Simulation summary

At the EAM (force field) level, L12 TiAl3 (Pm-3m) (-1% uniaxial strain along [110]) shows a softest optical mode frequency at q = 0 (negative if unstable) of 228.4 1/cm.